DFT results

rhombohedral BaCaF$_4$ (R-3m, No. 166), (11-20) slab, slab thickness = 4.1 Å / PBE0@PBE / EA 0.59 eV